{"formula": "C36 HfZn2", "sg": "P63/mmc", "xc": "r2SCAN", "Fermi-level DOS projected onto Hf 5d orbitals (per eV per Hf atom)": 0.79, "Fermi-level DOS projected onto Zn 3d orbitals (per eV per Zn atom)": 0.014}
{"formula": "cubic rubidium hexafluoromanganate(IV)", "sg": "Fm-3m", "xc": "r²SCAN+U", "magnetic moment per atom [μB per atom]": 0.33}
{"formula": "monoclinic Sr3LaMn4O10", "sg": "Pm", "xc": "r²SCAN+U", "calculated energy gap [eV]": 0.00}
{"formula": "K2LiNbO4", "sg": "C2/m", "xc": "r2SCAN", "K 3p orbital occupancy per atom": 6.0, "band center ε_3p − E_VBM of occupied K states [eV]": -11.51, "Nb 4d orbital occupancy per atom": 2.8, "band center ε_4d − E_VBM of occupied Nb states [eV]": -2.21, "O 2p orbital occupancy per atom": 5.0, "band center ε_2p − E_VBM of occupied O states [eV]": -1.06}
{"formula": "hexagonal CaAuIn", "sg": "P-62m", "xc": "r2SCAN", "average volume of calcium atoms by Bader partitioning [Å³]": 14.1, "average volume of gold atoms by Bader partitioning [Å³]": 31.4, "average volume of indium atoms by Bader partitioning [Å³]": 25.7}
{"formula": "monoclinic LiNi2P3O10", "sg": "P21/m", "xc": "r²SCAN+U", "maximum integrated spin magnetization within an atomic sphere [Bohr magnetons]": 1.74, "avg. spin splitting (VBM − 1 eV to VBM) [eV]": 0.015, "mean spin splitting ⟨ΔEs⟩ of the empty bands (lowest 1 eV) [eV]": 0.002}
{"formula": "rhombohedral La4Se3", "sg": "R-3m", "xc": "r²SCAN+rVV10", "reflectivity at 450 nm [%]": 28, "reflectivity at 550 nm [%]": 25, "reflectivity at 633 nm [%]": 40, "reflectivity at 650 nm [%]": 42}
{"formula": "pseudobrookite ferric titanate", "xc": "r²SCAN+U", "stiffness coefficient c11 [GPa]": 312, "stiffness coefficient c12 [GPa]": 153, "stiffness coefficient c13 [GPa]": 149, "stiffness coefficient c22 [GPa]": 292, "stiffness coefficient c23 [GPa]": 105, "stiffness coefficient c33 [GPa]": 292}